Simulation summary

1. Al4PAs3 (space group #121), neutral aluminum-on-arsenic antisite (site 2 of 2), 64-atom cell: WC total spin moment per cell 1.994 μB, max. atomic spin moment ms 0.184 μB
2. cubic CaSiO3 perovskite (space group #221), gold-for-calcium substitution, 1 in 8: r²SCAN (remark: doubtful: the cell's symmetry or starting geometry may have kept it from a lower structure) calculated largest gap near EF 3.834 eV, calculated gap between the highest occupied and lowest unoccupied levels 0.000 eV
3. InLaMgSiO6 (space group #82): MACE-MPA-0 (machine-learned potential) highest Gamma-point phonon wavenumber of the calculated cell 728.2 cm^-1
4. Al5V4 (space group #139), niobium-for-vanadium substitution, 1 in 12: BEEF-vdW (remark: doubtful: it includes the strain energy of another functional's geometry) substitution energy -0.11 eV
5. GaTi3 (space group #223), neutral titanium-on-gallium antisite, 32-atom cell, Ti-rich: HSE06 (remark: doubtful: it includes the strain energy of another functional's geometry) formation energy 0.59 eV
6. AlZnTi2 (110) (space group #123), 3.9 Å film: MS1 D(E) averaged from about 0.2 eV below to about 0.2 eV above EF 1.553 states/eV per atom
7. Ta2TiSi2 (space group #127), antimony-for-silicon substitution, 1 in 12: r²SCAN substitution energy 2.76 eV
8. β-MoGe2, hafnium-for-molybdenum substitution, 1 in 16: r2SCAN+SOC (remark: doubtful: it includes the strain energy of another functional's geometry) substitution energy -0.06 eV
9. GaTa5Si2 (space group #140), neutral tantalum monovacancy (4-fold site), 32-atom cell, from the pure elements: r²SCAN formation energy 3.74 eV
10. Ga2Au2Y (space group #139), neutral gold interstitial, 25-atom cell: TASK D(E) averaged from about 0.4 eV below to about 0.4 eV above EF 0.335 states/eV per atom
11. In3PdSc4 (110) (space group #123), 11.6 Å film: r2SCAN+D3(BJ) E_vac − EF 3.81 eV
12. Rb2As2SSe3 (space group P1), Ge substituting for As (site 1 of 2), 1 in 8: r²SCAN calculated gap between the highest occupied and lowest unoccupied levels 0.664 eV
13. CsCaHCl2 (space group P4/mmm): HSE06 a-axis lattice constant 5.558 Å, cell parameter along the c axis 4.508 Å, density 2.920 g/cm^3, mean nearest-neighbour (NN) spacing 2.729 Å, average distance from Cl to its 2 nearest neighbors 2.779 Å
14. Cr2FeSe4 (010) (space group #12), 9.0 Å film: r²SCAN electron affinity 4.93 eV
15. SnGeSi4 (space group #156), neutral silicon-on-tin antisite (next to 3 Ge and 1 Si), 36-atom cell: r²SCAN average outward displacement of the defect's nearest neighbors -0.178 Å, maximum atomic displacement in the host lattice 0.195 Å
16. Si6Ge5Sn (space group #115), arsenic-for-germanium substitution (site 3 of 3), 1 in 20: r2SCAN+SOC (remark: doubtful: it includes the strain energy of another functional's geometry) substitution energy 0.40 eV
17. Ir3Ru (110) (space group #123), 3.8 Å film: PBEsol D(E) averaged from about 0.2 eV below to about 0.2 eV above EF 1.726 states/eV per atom
18. NbCoNiAl (space group F-43m), (110) surface, 6.3 Å film: r²SCAN mean nearest-neighbour (NN) spacing 2.497 Å, height difference between the highest and lowest nuclei in the film 4.225 Å, smallest interatomic separation 2.452 Å
19. ScRuFe2C (space group P4/mmm): r²SCAN a-axis lattice constant 3.859 Å, cell parameter along the c axis 4.124 Å
20. MgZrO3 (space group R-3), Al substituting for Mg, 1 in 8: DD-RSH-CAM calculated largest gap near EF 5.078 eV, calculated gap between the highest occupied and lowest unoccupied levels 2.541 eV, total spin moment per cell 1 μB, max. atomic spin moment ms 0.287 μB
21. Al6RhIr5 (space group #65): PBEsol E_form -0.96 eV/atom
22. Pd2K4Te3Se (space group #8): r²SCAN volume per atom 32.3 Å³ per atom
23. PtRhMnMg, film with its surfaces parallel to the (110) planes, about 9 Å thick, with Zn for the outermost Mg: PBEsol magnetic moment 1.11 Bohr magnetons per atom
24. Al5In2P4Sb3 (space group #8), tin-for-indium substitution (next to 4 P), 25% Sn: HSE06 calculated largest gap near EF 0.368 eV, calculated gap between the highest occupied and lowest unoccupied levels 0.000 eV